## HfBe5 (P6/mmm)
PET-OMAD-S (machine-learned potential) results
formation energy: -0.2 eV/atom

## Mo2WTaAs4 (Pmm2)
r²SCAN results
formation energy: -0.3 eV/atom

## CuLa3N (P4/mmm)
DFT-LDA results
formation energy: -0.7 eV/atom

## YLa3C8 (Immm)
HSE results
formation energy: -0.2 eV/atom

## ordered CuBr0.5I0.5 (P4_2cm)
rVV10 results
formation energy: -0.3 eV/atom

## RuLuLiH6 (F-43m)
r²SCAN results
formation energy: -0.6 eV/atom

## Mo3V4Hf (P4/mmm)
PET-OMat-S (machine-learned potential) results
formation energy: 0.0 eV/atom

## Rh2Ta5 (I4/mmm)
GGA-PBEsol results
formation energy: -0.2 eV/atom

## Al2CuSbSe2 (I-4m2)
r²SCAN results
formation energy: -0.5 eV/atom

## WInO4 (Cmmm)
vdW-DF-cx results
formation energy: -1.9 eV/atom

## Ge6SiO8 (F-43m)
WC results
formation energy: -1.5 eV/atom

## ZnPtHfMg (F-43m)
GGA-PBEsol results
formation energy: -0.6 eV/atom

## BaCa2Mg (P4/mmm)
r²SCAN results
formation energy: 0.0 eV/atom

## Sc2PbSnO6 (R3)
GGA-PBEsol results
formation energy: -2.5 eV/atom

## ScCdSbTe (R3m)
HSE results
formation energy: -0.6 eV/atom

## Al2In4AsSb5 (P3m1)
DFT-LDA results
formation energy: -0.1 eV/atom

## B2 GaCo
GGA-PBEsol results
formation energy: -0.3 eV/atom
observed: formation enthalpy = -71 kJ/mol (B2)

## ZrZn2Ge (I4/mmm)
rev-vdW-DF2 results
formation energy: -0.3 eV/atom

## ZnBa2 (I4/mmm)
TPSS results
formation energy: -0.1 eV/atom

## half-Heusler BiPtSc
HSE results
remark: doubtful: it includes the strain energy of another functional's geometry
formation energy: -1.2 eV/atom

## Sc4IrAg3 (P4/mmm)
DFT-LDA results
formation energy: -0.5 eV/atom

## ordered Hf0.2Zr0.8 (Immm)
HSE results
formation energy: 0.0 eV/atom

## Rb3BiSe4 (I-43m)
GGA-PBEsol results
formation energy: -0.7 eV/atom

## AlGa3PSb3 (Cm)
GGA-PBEsol results
formation energy: -0.2 eV/atom